Simulation summary

compound & case & functional & remark & result \\
\hline
bare beta-Si$_{3}$N$_{4}$ (0001) & band of the rock of CH3 bonded to C (mixed with the rock of CH3 bonded to N; rock of CH2 bonded to C and N; the 2nd highest in wavenumber of 4 such; 3 modes per cell) at the reacting site after the step Hf(NEtMe)4 → Hf(NEtMe)3* + NEtMe*, 1.5 nm² supercell & rev-vdW-DF2 & not checked against measurements; the product may have lower forms & integrated IR absorption intensity per cell, polarised along the surface normal 1.8 km/mol \\
α-cristobalite SiO$_{2}$(101) slab bearing 4.9 single silanols (≡Si-OH) per square nanometer of surface & band of the bend of OH bonded to Si (one mode per cell) at the reacting site after the step O-H* + InMe3 → O-InMe2* + CH4, 1.6 nm² supercell & r2SCAN+rVV10 & not checked against measurements; the product may have lower forms & integrated IR absorption intensity per cell, polarised along the surface normal 42 km/mol \\
2×1-reconstructed (100) face of germanium with each row consisting of identically oriented OH–Ge–Ge–H dimers & band of the O-H stretch of hydrogen-bonded OH bonded to Ge (one mode per cell) at the reacting site after the step O-H* + Hf(NEtMe)4 → O-Hf(NEtMe)3* + HNEtMe, 1.3 nm² supercell & rev-vdW-DF2 & not checked against measurements; the product may have lower forms & integrated IR absorption intensity per cell, polarised along the surface normal 300 km/mol \\
OH-terminated α-Al$_{2}$O$_{3}$(0001) with 15.3 bridging OH nm⁻² & band of the bend of OH bonded to two Al (the highest in wavenumber of 4 such; one mode per cell) at the reacting site after the step O-H* + O-HfCl3* → (O)2HfCl2* + HCl (earlier: HfCl4 binds at O-H and loses Cl as HCl), 1.4 nm² supercell & r2SCAN+rVV10 & not checked against measurements; the product may have lower forms & integrated IR absorption intensity per cell, polarised along the surface normal 0.7 km/mol \\
otherwise H-passivated Si(001)-(2×1) surface & band of the rock of GeH3 bonded to Ge (4 modes per cell) at the reacting site after the step Ge2H6(g) → GeH3* + GeH3* (at the two atoms of one dimer (bare Ge and bare Ge)), 2.4 nm² supercell & PBEsol & not checked against measurements; the product may have lower forms & integrated IR absorption intensity per cell, polarised along the surface normal 0.9 km/mol \\
hydroxylated m-HfO$_{2}$(-111) with 2.3 terminal and 2.3 bridging OH groups per nm² & band of the bend of OH bonded to two Hf (the higher in wavenumber of 2 such; one mode per cell) at the reacting site before the step Mo(CO)6 → Mo(CO)5* + CO, 1.3 nm² supercell & PBEsol & not checked against measurements; rough, from few k-points & IR intensity per cell summed over both in-plane directions 120 km/mol \\
(10-10) surface of AlN with one NH$_{2}$ group bonded to each outermost aluminum and one hydrogen atom to each outermost nitrogen & band of the bend of NH bonded to three Al (the 4th highest in wavenumber of 4 such; one mode per cell) at the reacting site after the step N-H* + SiMe3(NMe2) → N-SiMe3* + HNMe2, 0.9 nm² supercell & PBEsol & not checked against measurements; the product may have lower forms; rough, from few k-points & IR intensity per cell summed over both in-plane directions 270 km/mol \\
Si0.5Ge0.5(100), with OH on each dimer's Si and H on its Ge, on alternate sides of the row & band of the Ge-H stretch of GeH bonded to Ge and two Si (mixed with the Ge-H stretch of GeH bonded to two Ge and Si; 2 modes per cell), 1.2 nm² supercell & r2SCAN+rVV10 & not checked against measurements; this method's intensities are noisy on Si and Ge, and weak ones by twofold or more; one random arrangement of the alloy & integrated IR absorption intensity per cell, polarised along the surface normal 14 km/mol \\
uncovered (0001) face of ruthenium & band of the up-and-down vibration of H bonded to three Ru (mixed with the rock of CH3 bonded to O; one mode per cell) at the reacting site before the step OMe* + H* → MeOH (earlier: MeOH dissociates at a bond to H), 1.0 nm² supercell & rev-vdW-DF2 & not checked against measurements & integrated IR absorption intensity per cell, polarised along the surface normal 0.3 km/mol \\
uncovered (111) face of copper & band of the symmetric C-H stretch of CH2 bonded to C and S (one mode per cell) at the reacting site after the step EtSH → SEt* + H* (EtSH dissociates at a bond to H), 0.9 nm² supercell & r2SCAN+rVV10 & not checked against measurements; the product may have lower forms & integrated IR absorption intensity per cell, polarised along the surface normal 0.0 km/mol \\
uncovered (110) face of molybdenum & band of the twist of NH2 bonded to two Mo (one mode per cell) at the reacting site after the step NH3 → NH2* + H* (NH3 dissociates at a bond to H), 1.1 nm² supercell & r2SCAN+rVV10 & not checked against measurements; the product may have lower forms & integrated IR absorption intensity per cell, polarised along the surface normal 0.0 km/mol \\